First-principles data

## the aqueous cleavage of the Ge-Si bond of GeH2(OH)-SiH3 (a cluster model of SiGe) by water, 3 further explicit waters, in pure water, direct path with no adduct
PBE0-D3(BJ)/SMD//B3LYP-D4 results
remark: this method missed its lab check; ωB97M-V's barriers for Ge and SiGe are far above those from measured etch rates
Gibbs energy barrier at 25 °C (largest rise from the reactants or any minimum reached first): 162.2 kJ/mol
log10 of the Eyring rate per bond in s⁻¹ (25 °C, in pure water): -15.6

## first intermediate in the aqueous cleavage of the Si-O bond of Si(OH)2F-OSiH3 (a cluster model of SiO2) by acid hydrolysis with H3O⁺, 2 further explicit waters, etchant at 1 mol/L, associative path; at this point: adduct
ωB97M-V/SMD//B3LYP-D4 results
Si-O Wiberg bond order (bond to the leaving group): 0.41
intrinsic atomic orbital charge on the central Si: 1.96 e
intrinsic atomic orbital charge on the leaving O: -0.85 e

## Si-Cl hydrolysis of SiH(SiH₃)₂-Cl by H2O (halogen-etched Si cluster model, aqueous), model with 3 extra explicit waters, reacting associatively in pure water
ωB97M-V/SMD//B3LYP-D4 results
remark: this method missed its lab check; the change with temperature is unreliable; rough, as its top isn't a saddle
Gibbs energy barrier at 80 °C (largest rise from the reactants or any minimum reached first): 35.1 kJ/mol
log10 of the Eyring rate per bond in s⁻¹ (80 °C, in pure water): 7.7
Gibbs energy barrier at 160 °C (largest rise from the reactants or any minimum reached first): 46.2 kJ/mol
log10 of the Eyring rate per bond in s⁻¹ (160 °C, in pure water): 7.4

## periodic bulk crystal of AlF₃ [R-3c], etch reaction AlF3(s) + 3 HBr(g) → AlBr3(g) + 3 HF(g)
rev-vdW-DF2//r²SCAN+rVV10 results
remark: only r2SCAN+rVV10 has a lab check's verdict
overall reaction energy per atom removed: 3.56 eV

## 0.5 ML O(3-fold hollow)/Mo(110)-(2×1), surface O atom (bonded to 3 Mo, and to Hf of the adsorbate; 0.1 Å above the adsorbate-free surface's top heavy atom; one of 2 alike) beside reacted Hf(NMe2)4 (split into C6H18HfN3 (on Mo and O) and C2H6N (on Mo)), at a coverage of 0.89/nm²
r²SCAN on r²SCAN+rVV10 geometries results
remark: other products may be lower
Bader charge of O (ground state): -1.21 e
Bader charge of O (with the core hole, counting its charge): -0.81 e
range of the initial-state O 1s shifts over the like atoms (highest less lowest): 0.22 eV

## clean (111) surface of germanium in its 2×2 adatom reconstruction, reaction SiHCl3(g) → SiHCl2* + Cl* (dissociative adsorption; SiHCl2 goes to the Ge adatom and Cl to the Ge rest atom) at an adatom and the nearest rest atom (bare Ge and bare Ge), periodic surface cell, 1.66 nm²
transition-state theory on rev-vdW-DF2//r²SCAN+rVV10 results
remark: r2SCAN+rVV10 missed its lab check on barriers
log10 of the rate of crossing the barrier in s⁻¹ (from the gas at 1 Torr, per free site, 300 °C): -5.9
log10 of the rate of crossing the barrier in s⁻¹ (from the gas at 1 Torr, per free site, 400 °C): -4.8
log10 of the rate of crossing the barrier in s⁻¹ (from the gas at 1 Torr, per free site, 500 °C): -3.9
log10 of the rate constant of crossing the barrier in s⁻¹ (from the adsorbed state, 300 °C): 1.9
log10 of the rate constant of crossing the barrier in s⁻¹ (from the adsorbed state, 400 °C): 3.4
log10 of the rate constant of crossing the barrier in s⁻¹ (from the adsorbed state, 500 °C): 4.6

## reaction Sc(CH3NC(CH3)NCH2)(Me-amd)2* → Sc(Me-amd)2* + CH3NC(CH3)NCH2* on Al/Sc-terminated Al3Sc(111), Me-amd: N,N'-dimethylacetamidinate
harmonic transition-state theory on RPBE//rev-vdW-DF2 results
remark: the barrier may be too low, as DFT didn't follow the whole path
log10 of the forward rate constant in s⁻¹ (200 °C): 7.4
log10 of the forward rate constant in s⁻¹ (300 °C): 8.3
log10 of the forward rate constant in s⁻¹ (400 °C): 8.9
log10 of the backward rate constant in s⁻¹ (300 °C, per site at unit coverages): 1.1

## β-Si₃N₄(0001) with 6.0 surface NH₂ and 6.0 surface NH species per square nanometre, reaction N-H* + SiMe3(NMe2) → N-SiMe2(NMe2)* + CH4 (first ligand exchange), periodic surface cell, 1.50 nm²
transition-state theory on rev-vdW-DF2//r²SCAN+rVV10 results
remark: r2SCAN+rVV10 missed its lab check on barriers
log10 of the rate constant of crossing the barrier in s⁻¹ (from the adsorbed state, 100 °C): -21.5
log10 of the rate constant of crossing the barrier in s⁻¹ (from the adsorbed state, 200 °C): -14.7
log10 of the rate constant of crossing the barrier in s⁻¹ (from the adsorbed state, 300 °C): -10.3
log10 of the rate constant of crossing the barrier in s⁻¹ (from the adsorbed state, 400 °C): -7.2

## amorphous oxide with a metal composition of In:Ga:Zn = 5:1:6, O atom (neighbours Zn at 1.97 Å (which has 5 O), Zn at 1.98 Å (3 O), In at 2.06 Å (5 O), Zn at 2.43 Å (4 O); 2.81 Å from the defect) at interstitial H (charge -1; as H on metal; nearest metals Zn at 1.6 Å, Zn at 1.7 Å, In at 2.7 Å, In at 3.4 Å and Ga at 3.6 Å)
LAK ΔSCF on r²SCAN geometries results
remark: not checked against measurements; a learned potential made the glass; usually not the lowest form at this charge; includes a lasting rearrangement of the glass; without the cell's charged background, about 0.2 eV higher per unit of positive charge
core-level O 1s binding-energy shift (relative to its element's mean in the defect-free film): -0.52 eV

## gaseous CF3CHF, name: 1,2,2,2-tetrafluoroethyl radical
B2GP-PLYP-D3(BJ)//ωB97X-D3(BJ) results
adiabatic ionization energy: 9.65 eV
adiabatic electron affinity: 1.40 eV

## aqueous cleavage of the Si-O bond of SiF2-O in the ring SiF2O(SiH2O)3 (a cluster model of SiO2) by F⁻, extra explicit waters: 3, etchant: 1 M, mechanism: associative, path: alternative to the lowest found
LC-ωPBE-D3(BJ)/SMD//B3LYP-D4 results
remark: this method missed its lab check
Gibbs energy barrier at 25 °C (largest rise from the reactants or any minimum reached first): 47.0 kJ/mol

## first intermediate in the aqueous cleavage of the Si-O bond of Si(OSiH3)2(CH3)-OSiH3 (a cluster model of a low-k organosilicate) by water (helped by H2PO4⁻), 3 further explicit waters, etchant at 1 mol/L, associative path; at this point: adduct
B3LYP-D4/C-PCM results
Si-O distance (bond to the leaving group): 1.667 Å

## W(NtBu)2(NMe2)2 adsorbed on TiN(111), with a full layer of O in the places of the next N, adsorbed without dissociation, 0.68/nm²
vdW-DF2 results
remark: not checked against measurements; an idealized termination; a bond of the surface opens
adsorption energy (negative if bound): -2.15 eV

## Cr(CO)₆ on Si(100)-(2×1) with each dimer atom capped by a single H, adsorbed without dissociation, 0.85/nm²
r²SCAN+rVV10 results
remark: not checked against measurements
adsorption energy (negative if bound): -0.40 eV

## scission of surface-bound B2 to 2 surface-bound B atoms on the Co/Si termination of CoSi(100)
harmonic transition-state theory on optB88-vdW//rev-vdW-DF2 results
remark: the same calculation in rev-vdW-DF2 missed its lab check on barriers; the surface itself rearranges; the saddle has no imaginary mode on a rigid slab; a lower path, on which other bonds change too, may exist; the barrier may be far too high, as the path may not begin at the reactant's lowest pose
log10 of the forward rate constant in s⁻¹ (200 °C): -9.1
log10 of the forward rate constant in s⁻¹ (300 °C): -5.2
log10 of the forward rate constant in s⁻¹ (400 °C): -2.5

## gas-phase silylation Cu(iPr-amd) + Si2H6 → Cu(SiH3) + SiH3N(C(CH3)(NCH(CH3)2))(CH(CH3)2), iPr-amd: N,N'-diisopropylacetamidinate
ωB97X-D3(BJ) results
Cu-N distance (reacting bond in the first reactant): 2.02 Å
Cu-N Mayer bond order (reacting bond in the first reactant): 0.97
Hirshfeld charge on the Cu in the first reactant: 0.36 e
Si-Si distance (reacting bond in the second reactant): 2.33 Å
Si-Si Mayer bond order (reacting bond in the second reactant): 0.95
Hirshfeld charge on the Si at the reaction site in the second reactant: 0.2 e

## ionizing electron–Mo(C₂H₄)(CO)₃ collision producing Mo(C₂H₄)(CO)₂ + CO⁺ + 2e in the gas phase
PBE0-D3(BJ)//ωB97X-D3(BJ) results
remark: not checked against measurements
thermochemical threshold energy at 0 K: 16.02 eV

## low quartz (silicon dioxide), (N_O–Cuᵢ) defect complex, charge +1, spin 1/2, about C1 symmetry, nucleus: O with 2 Si at 1.64 to 1.67 Å and 1 Cu at 2.20 Å, 2.2 Å from the atom with the most spin
PBEsol on HSE06 geometries results
isotropic ¹⁷O hyperfine coupling a: -26.9 MHz
axial ¹⁷O hyperfine coupling b (A∥ = a + 2b): -5.66 MHz
net spin on the atom (in its Voronoi cell): 0.032 electrons

## gas-phase reaction Rh(C5Me5)(chd) → Rh(C5Me5) + chd, chd: 1,3-cyclohexadiene
ωB97M(2)//PBE0-D3(BJ) results
remark: not checked against measurements
bond dissociation enthalpy at 298 K: 388.3 kJ/mol

## wurtzite gallium(III) nitride, point defect Gaᵢ, charge +2, spin 1/2, about C3v symmetry, nucleus: Ga with 3 N at 1.94 to 1.95 Å and 6 Ga at 2.43 to 2.51 Å, part of the defect and with the most spin
r²SCAN on HSE06 geometries results
remark: the isotropic part lacks core polarization; in a test radical the isotropic part was over 25% off the all-electron value
isotropic ⁶⁹Ga hyperfine coupling a: 3807 MHz
axial ⁶⁹Ga hyperfine coupling b (A∥ = a + 2b): 75.0 MHz

## amorphous oxide with a metal composition of In:Ga:Zn = 3:2:1, O atom (bonded to 2 Ga and 2 Zn; 3.89 Å from the defect) at an O vacancy holding two H (charge 0; as two H on metals; the missing O was bonded to 2 In, 1 Ga and 1 Zn; nearest metals Zn at 1.9 Å, Ga at 2.1 Å, In at 2.5 Å, In at 3.1 Å and In at 3.6 Å)
HSE06 on r²SCAN geometries results
remark: such values missed their lab check; a learned potential made the glass
quadrupole coupling C_Q of ¹⁷O: -3.79 MHz

## Al,Si-codoped m-HfO₂ (P21/c), 6.25% Al and 3.12% Si per cation site, compensating V_O on 1.56% of O sites, unstressed, disorder represented by a single Hf₂₉Al₂SiO₆₃ quasirandom cell
r²SCAN+rVV10 results
mean Bader charge of Al: 2.60 e
mean Bader charge of Hf: 2.72 e
mean Bader charge of Si: 3.29 e
mean Bader charge of O: -1.39 e

## amorphous WO₃ surface (4.1 OH nm⁻²) representing the native oxide on W compared with the amorphous SiO₂ surface (4.1 OH nm⁻²), initial uptake of tetraisopropoxohafnium with no inhibitor, precursor pressure at the surface 10 Pa
transition-state theory on r²SCAN+rVV10 (no better than guessing on published processes) results
remark: this method missed its lab check on sticking probabilities; first steps on ideal surfaces, not a film's selectivity; one patch of a glass that a learned potential made; the slab has a lower form; this approach missed its lab check on selectivity; uptake on oxidised W may be too high
log10 of the uptake rate on oxidised W over that on SiO2 (150 °C): 0.0
log10 of the uptake rate on oxidised W over that on SiO2 (250 °C): 0.0
log10 of the uptake rate on oxidised W over that on SiO2 (350 °C): 0.0

## Ru(acac)2(CO)₂/H₂ thermal ALD process for Ru on Ru(0001), doses: 10 Pa for 2 s then 100 Pa for 10 s, with 5 s purges, acac: acetylacetonate
a mean-field microkinetic model on optB88-vdW//rev-vdW-DF2 (worse than guessing on published processes) results
remark: this model missed its lab check; the model has no sink for the precursor's carbon, so any that stays limits growth; self-limited growth, with solid C favoured
net Ru growth per cycle (200 °C): 0.40 atoms/nm²
net Ru growth per cycle (300 °C): 1.0 atoms/nm²
net Ru growth per cycle (400 °C): 1.3 atoms/nm²

## the gas-phase dissociation POI⁺ → PO + I⁺
ωB97M-V//ωB97X-D3(BJ) results
remark: not checked against measurements
dissociation energy at 0 K: 3.03 eV

## amorphous HfO₂ with 6.7 OH/nm², reaction Ru(tmm)(CO)3 → Ru(tmm)(CO)2* + CO (Ru(tmm)(CO)3 = tricarbonyl(trimethylenemethane)ruthenium) at a full inhibitor layer of butanethiol (bound by BuSH + OH* → C4H9S* + H2O; 3.3 per nm²), simulation cell cross-section 1.19 nm²
rev-vdW-DF2//r²SCAN+rVV10 results
remark: not checked against measurements; a structure isn't fully relaxed; from a constrained structure, not a true saddle; one patch of a glass that a learned potential made
transition-state energy (relative to the separated reactants): 3.33 eV
activation barrier (from the adsorbed state): 3.88 eV
shift of the transition-state energy by the inhibitor (inhibited less uninhibited surface, each at its best site): 2.44 eV

## amorphous oxide with a metal composition of In:Ga:Zn = 4:1:1, O atom (neighbours Ga at 1.86 Å (which has 4 O), Zn at 2.01 Å (4 O), In at 2.14 Å (5 O), In at 2.28 Å (5 O); 2.78 Å from the defect) at an O vacancy holding one H (charge +1; as H on metal; the missing O was bonded to 3 In and 1 Ga; nearest metals In at 2.2 Å, In at 2.2 Å, In at 2.3 Å, Ga at 2.4 Å and In at 3.1 Å)
HSE06 on r²SCAN geometries results
remark: such values missed their lab check; a learned potential made the glass
quadrupole coupling C_Q of ¹⁷O: -2.98 MHz
field-gradient asymmetry η: 0.62

## nickel disilicide [Fm3̄m, no. 225], point defect Niᵢ
RPBE + defect scattering theory results
remark: not checked against measurements; the real crystal may never be dilute in its defects
residual resistivity in the dilute limit: 6.86 μΩ cm per at.%

## polar orthorhombic (Pca21) Hf₀.₅Zr₀.₅O₂ with Si on 6.25% of the cation sites, film orientation (001), biaxial strain -3%, alloy model: one Hf₁₅Zr₁₅Si₂O₆₄ SQS, domain state: single, tensor axes: 1 = long axis, 3 = P direction from the fluorite reference
PBEsol results
remark: not checked against measurements
piezoelectric constant e31: -0.60 C/m²
piezoelectric constant e32: -1.65 C/m²
piezoelectric constant e15: 0.05 C/m²
piezoelectric constant e24: 0.88 C/m²

## pristine InP(110), reaction Si2H6(g) → SiH3* + SiH3* (dissociative adsorption; SiH3 goes to the In atom and SiH3 to the P atom) at two top atoms that surface each other across a trough (bare In and bare P), slab area 1.47 nm² per cell
transition-state theory on HSE06-D3(BJ)//r²SCAN+rVV10 results
remark: r2SCAN+rVV10 missed its lab check on barriers
log10 of the rate of crossing the barrier in s⁻¹ (from the gas at 1 Torr, per free site, 400 °C): 0.9
log10 of the rate of crossing the barrier in s⁻¹ (from the gas at 1 Torr, per free site, 550 °C): 1.0
log10 of the rate of crossing the barrier in s⁻¹ (from the gas at 1 Torr, per free site, 700 °C): 1.2
log10 of the rate constant of crossing the barrier in s⁻¹ (from the adsorbed state, 400 °C): 5.5
log10 of the rate constant of crossing the barrier in s⁻¹ (from the adsorbed state, 550 °C): 6.6
log10 of the rate constant of crossing the barrier in s⁻¹ (from the adsorbed state, 700 °C): 7.4

## Ga dangling bond (backed by three N) with Ge in place of the Ga near the interface of Al2SiO5 on GaN(0001), at a depth of 0.8 Å in GaN, measured from interface 1 between its Ga face (0001) and Al₂SiO₅
HSE06 results
remark: one site in one model
net spin moment (charge state +1): 1 μB
length of the Ge atom's shortest bond, to N (charge state +1): 1.897 Å
intrinsic atomic orbital (IAO) charge of the Ge atom (charge state +1): 0.99 e
largest Hirshfeld spin of one atom, on Ge (charge state +1): 0.49 μB

## gaseous triethoxyphosphine (P(OEt)3), O atom (bonded to C and P; one of 3 alike), isolated molecule
r²SCAN+rVV10 results
bond length O-C: 1.44 Å
bond length O-P: 1.65 Å